Formula  Space group  System  experimental value  Method  Remark  Result
TiCu2  Cmcm  -  -  LDA  -  ΔH_f -0.12 eV atom⁻¹
hexagonal BaCu2  P6/mmm  fixed BaAu2 cell  -  HSE06  -  calculated energy gap 0.00 eV
monoclinic ordered InSn0.5Ge0.5Se2  P2/m  -  -  mBEEF  doubtful: it includes the strain energy of another functional's geometry  ΔH_f -0.25 eV atom⁻¹
tetragonal Sr4ZnS5  I4/mmm  -  -  WC  -  calculated energy gap 1.63 eV
YInGaAlSb4  Pm  -  -  r2SCAN  -  average first-shell bond length around the Sb site 2.768 Å
monoclinic N2Te3O2  C2/c  -  -  rVV10  doubtful  mean atomic volume 18.5 Å3/atom
chalcopyrite ZnSiAs2  I-42d  -  smallest direct gap = 2.13 eV (chalcopyrite, 298 K)  HSE06  -  calculated lowest direct band-gap energy E_dir 1.797 eV
rhombohedral ordered In0.625Ga0.375P  R3m  -  -  HSE06  -  ΔH_f -0.37 eV atom⁻¹
tetragonal RbCuS  I4/mmm  -  -  LDA  doubtful: it includes the strain energy of another functional's geometry  ΔH_f -0.72 eV atom⁻¹
tetragonal Na3BiS4  I-42m  -  -  PBEsol  -  lowest q = 0 optical phonon frequency ν_opt (minus sign if imaginary) 56.64 1/cm
orthorhombic La3Bi2S  Immm  -  -  HSE06  -  density of states within about 0.2 eV of the Fermi energy 0.302 states/eV per atom
orthorhombic ordered SnSe0.5S0.25Te0.25  Cmmm  fixed Pb4Se2STe cell  -  PBEsol  without LO-TO splitting  highest optical phonon frequency at Γ 143 1/cm
zinc-blende ZnS  F-43m  under +3% shear between [110] and [001]  -  PBEsol  -  E(ε) − E(0) 2.640 meV per atom; shear component of the stress tensor 1.462 GPa
tetragonal TaVCu6Zn4  I4/mmm  at p = 10 GPa  -  r2SCAN  -  density of states within about 0.4 eV of the Fermi energy 0.454 states/eV per atom
monoclinic ordered Y2S2.5Te0.5  C2/m  -  -  PBEsol  -  mean atomic volume 26.6 Å3/atom
orthorhombic Fe3AlGe2  Cmmm  -  -  HSE06  -  net magnetic moment μ 1.19 μB/atom